- InBiSe2 (R-3m): PET-OMat-S (machine-learned potential) formation energy -0.39 eV/atom
- B8P6SbAs (Amm2, No. 38): PBEsol (remark: doubtful: it relaxed to a cell whose proportions differ from the given one's by over 8%) formation energy -0.24 eV/atom
- SrPb2F6 (Immm, No. 71): HSE06 formation energy -2.96 eV/atom
- MgHg2S3 (Cmc21): PET-MAD-S 1.6 (machine-learned potential) formation energy -0.70 eV/atom
- BaRh2Zn (R-3m): r2SCAN+SOC (remark: doubtful: it includes the strain energy of another functional's geometry) formation energy -0.35 eV/atom
- Zr3S5Te (R3, No. 146): r2SCAN+rVV10 (remark: doubtful: it includes the strain energy of another functional's geometry) formation energy -1.72 eV/atom
- SrBi2HfS6 (R3, No. 146): SCAN (remark: doubtful: it includes the strain energy of another functional's geometry) formation energy -1.16 eV/atom
- TaNb2MoW12 (Fmmm, No. 69): PBEsol formation energy -0.05 eV/atom
- Hf5ZrN6 (P-6): PBEsol formation energy -1.64 eV/atom
- W4Ir3RhNi16 (P-43m, No. 215): r2SCAN formation energy -0.07 eV/atom
- Cu3Sc3SiSe8 (P-4, No. 81): PET-OMat-S (machine-learned potential) formation energy -0.85 eV/atom
- YCuMnTe3 (Cmcm, No. 63), free-standing 2D crystal, 1 monolayer: r2SCAN+rVV10 (remark: doubtful: it includes the strain energy of another functional's geometry) formation energy -0.76 eV/atom
- Hf3ZrPd4Ge4 (Pm, No. 6): PET-OMat-S+D3(BJ) (machine-learned potential) formation energy -0.90 eV/atom
- Na3LiTi4Ir4Sn4 (P-43m, No. 215): PBEsol formation energy -0.42 eV/atom
- ZrIr2In (I4/mmm, No. 139): HSE06 (remark: doubtful: it includes the strain energy of another functional's geometry) formation energy -0.82 eV/atom
- Cd4ZnS5 (R3m, No. 160): PBEsol formation energy -0.66 eV/atom